## ScCu4Ga3O8 in P2/m, #10, neutral oxygen vacancy defect (site 3 of 4), 32 atoms per supercell
AM05 results
computed largest eigenvalue gap in the neighborhood of the Fermi level: 1.282 eV
computed HOMO-LUMO gap: 1.282 eV

## L12 Ni3Ge, antimony on the nickel site, dopant: Sb, 4.17%
DFT-PBEsol results
DOS within ~0.4 eV of E_F: 0.629 states/eV per atom

## Pd6Ge2S in P-62m, #189, manganese on the palladium site (4-fold site), dopant: Mn, 16.7%
OFR2 results
DOS within ~0.4 eV of E_F: 0.360 states/eV per atom
spin polarization near E_F: -8.74 %
net μ_spin per cell: 2.034 Bohr magnetons
maximum spin magnetic moment on a single atom: 2.396 Bohr magnetons

## MoRu6Al5 in Immm, #71, (001)-oriented surface, 6.3 Å slab
r2SCAN+D3(BJ) results
surface energy: 2.9 J/m2

## RuIr in Pmma, #51, (001)-oriented surface, 9.4 Å slab
HISS results
DOS within ~0.2 eV of E_F: 0.984 states/eV per atom

## NbPt4Pd2, slab model of the (110) surface, ≈11-Å-thick layer with the outermost Pd substituted by Zn, indices in the ordered crystal's lattice basis
hybrid DFT (HSE06) results
computed bandgap energy: 0.0 eV

## Sc6As5Te in C2/m, #12
DFT (r2SCAN) results
a: 6.794 Å
lattice constant b: 11.76 Å
lattice parameter c: 6.789 Å

## Sr4PbSe5 in I4/m, #87, (100)-oriented surface, 9.8 Å slab
DFT (r2SCAN) results
conduction band minimum below the vacuum level: 2.0 eV

## MoCo3Al2 in P4/mmm, #123, (101)-oriented surface, 7.9 Å slab
v2-sregTM results
DOS within ~0.2 eV of E_F: 0.732 states/eV per atom

## LaPtSbO6 in P312
MACE-MPA-0+D3(BJ) (machine-learned potential) results
heat of formation: -2.0 eV/atom

## Sc4RuAg in P4/mmm, #123, osmium on the ruthenium site, 1 of 4 replaced
DFT (LDA) results
remark: doubtful: it includes the strain energy of another functional's geometry
ΔE_sub: 0.3 eV

## B19 MoRh, (100)-oriented surface, 13.1 Å slab
HSE03 results
DOS within ~0.2 eV of E_F: 0.684 states/eV per atom

## HT-TiPtGe in Pnma, #62, (010)-oriented surface, 7.7 Å slab
DFT (r2SCAN) results
DOS within ~0.2 eV of E_F: 0.722 states/eV per atom

## BaAgSeF in P4/nmm, #129, (100)-oriented surface, 8.6 Å slab
DFT-PBEsol results
computed bandgap energy: 1.3 eV

## In5Sn2Bi4 in P2/m, #10, neutral tin vacancy defect, 33 atoms per supercell
DFT-PBEsol results
average outward displacement of the defect's nearest neighbors: -0.177 Å
largest atomic shift in the host crystal: 0.403 Å

## epsilon-tantalum nitride in P-62m, #189
DFT-PBEsol results
DOS within ~0.4 eV of E_F: 0.104 states/eV per atom

## MgHfSb in Fmmm, #69
hybrid DFT (HSE06) results
computed bandgap energy: 0.0 eV

## ThTa2O7 in P-1, #2
r2SCAN+D3(BJ)-ATM results
computed largest eigenvalue gap in the neighborhood of the Fermi level: 3.219 eV
computed HOMO-LUMO gap: 3.219 eV

## Cd4Zn2S5Te in P1, #1, antimony on the sulfur site (site 5 of 5), 1 of 10 replaced
r2SCAN+D4 results
computed HOMO-LUMO gap: 0.000 eV

## Ca2HgI4 in R-3m, #166, two-dimensional (2D) nanosheet, 1 ML
rVV10 results
conduction band minimum below the vacuum level: 3.1 eV

## Cs2VF4 in I4/mmm, #139, (100)-oriented surface, 10.6 Å slab
DFT-PBEsol results
remark: not the ground state
net spin moment: 0.4 Bohr magnetons per atom

## CaZn in R-3m, #166
DFT (r2SCAN) results
volume per atom: 29 Å3/atom

## PbSnSe2 in P4/nmm, #129
MS0 results
remark: doubtful: it includes the strain energy of another functional's geometry
heat of formation: -0.4 eV/atom

## Bi3SbSe8 in P1, #1
r2SCAN+D3(BJ) results
hole effective mass m_h* harmonically averaged over directions: 0.654 m0
mixing energy relative to SbSe2 and BiSe2 in the C2/m structure: 0.873 meV per atom

## rock-salt tin selenide in Fm-3m, #225, copper on the tin site, 1 of 16 replaced
SCAN+rVV10 results
remark: doubtful: it includes the strain energy of another functional's geometry
ΔE_sub: 0.3 eV

## TiSn2TaSe8 in C2/m, #12, neutral antisite tin on the selenium sublattice (site 3 of 4), pure-element reservoirs, 24-atom supercell
r2SCAN+D3(BJ) results
E_f: 1.6 eV

## SnSSe in Pm, #6, iodine on the sulfur site (site 2 of 4), dopant: I, 25%
r2SCAN+D3(BJ) results
a: 6.641 Å
lattice constant b: 3.801 Å
lattice parameter c: 12.65 Å
mean distance between the dopant and its 3 nearest neighbours: 3.069 Å
atomic volume change ΔΩ/Ω_0: 7.968 %

## Sb2Te3 (antimony telluride) in Fdd2, #43, (110)-oriented surface, 9.5 Å slab
DFT-PBEsol results
avg. NN distance r_NN: 2.856 Å
film thickness (nucleus to nucleus): 8.530 Å
min. internuclear distance: 2.821 Å

## La3AgAl3Ge2 in P-62m, (10-10) surface, 18.9 Å film
HSE03 results
remark: doubtful: it includes the strain energy of another functional's geometry
surface energy: 0.9 J/m2

## La2RuPt3As4 in P-4m2, neutral As vacancy (site 2 of 3), 30-atom cell
rev-vdW-DF2 results
DOS within ~0.4 eV of E_F: 0.606 states/eV per atom

## Sc6In2N in Fm-3m, #225, neutral scandium vacancy defect, pure-element reservoirs, 36-atom supercell
DFT (r2SCAN) results
E_f: 1.5 eV

## CrZr2TaC4 in Cmmm, #65, neutral carbon vacancy defect (next to 1 Cr, 1 Ta and 4 Zr), 32 atoms per supercell
r2SCAN+rVV10 results
DOS within ~0.4 eV of E_F: 0.233 states/eV per atom
spin polarization near E_F: 20.28 %
net μ_spin per cell: 9.692 Bohr magnetons
maximum spin magnetic moment on a single atom: 2.450 Bohr magnetons